HSE06 predicts that RhCoNb₆ (Pm-3, no. 200) has a volume of 16.4 Å^3/atom.

r²SCAN predicts that the (100) surface of RbNaS (P4/nmm) (4.7 Å film) has a theoretical VBM–CBM gap of 1.87 eV.

MS-B86bl predicts that a Pb-on-Sn substitution (Pb_{Sn}) (9-fold site) in Sn₄Rh₆La (P-6m2, no. 187) (1 in 12) has an electronic DOS in a window of about ±0.4 eV centered on the Fermi energy of 0.495 states/eV per atom.

LDA predicts that Sn substituting for Al (next to 10 Al and 3 Co) in Co2Al5 (P63/mmc) (1 in 20) (remark: doubtful: it includes the strain energy of another functional's geometry) has a substitutional energy of 1.06 eV.

TM gives W substituting for Mg in LiNbO3-type MgTiO3 (R3c) (1 in 8) a cell spin magnetic moment of 2 μB and a largest on-site spin moment of 1.329 μB.

PBEsol+DMFT gives WMn₃O₆ (R3, no. 146) a long-time d-shell moment in the paramagnet (maximum over sites) of 4.832 μB and an instantaneous d-shell moment (maximum over sites) of 4.848 μB.

r²SCAN+rVV10 gives a Hf-on-Ag substitution (Hf_{Ag}) in AgBC₄N₄ (P-43m, no. 215) (1 in 4) a cell spin magnetic moment of 1 μB and a largest on-site spin moment of 0.215 μB.

HSE06 gives Ga₄BAs₃Sb₂ (11-20) (R3m, no. 160) (8.0 Å film) (remark: doubtful: it includes the strain energy of another functional's geometry) a specific surface energy of 0.59 J/m2.

LDA gives the (001) surface of PuPt (Cmcm) (4.2 Å film) a magnetization M of 2.73 μB/atom.

r²SCAN gives a Li-on-Mo substitution (Li_{Mo}) in alpha-MoB₂ (P6/mmm, no. 191) (1 in 18) a substitutional energy of -1.32 eV.

r²SCAN gives TaNb3C2 (Pmn21) an electronic DOS in a window of about ±0.4 eV centered on the Fermi energy of 0.310 states/eV per atom.

r²SCAN predicts that Ru substituting for Ti (site 2 of 2) in gamma-Ti3O5 (C2/c) (1 in 12) has a unit-cell parameter a of 10.16 angstrom, a lattice parameter b of 5.016 angstrom, a unit-cell edge length c of 7.201 angstrom, an average distance from the impurity site to the 6 nearest atoms of 2.082 angstrom and a relative change in volume per atom of 0.686 %.

PBEsol predicts that the (010) surface of Ag2ZnGeS4 (Pmn21) (13.9 Å film) has an electron affinity of 4.30 eV.

PBEsol predicts that Ir₂LaMg₄ (100) (P4₂/mnm, no. 136) (8.4 Å film) has a vacuum work function of 3.72 eV.

PBEsol predicts that a neutral vacant Ga site (Va_{Ga}) in GaSc₃ (Pm-3m, no. 221) (32-atom cell) has an electronic DOS in a window of about ±0.4 eV centered on the Fermi energy of 1.452 states/eV per atom.

vdW-DF-C09 predicts that the (110) surface of TaRu5Si4 (P4/mmm) (8.2 Å film) (remark: doubtful: it includes the strain energy of another functional's geometry) has a specific surface energy of 2.56 J/m2.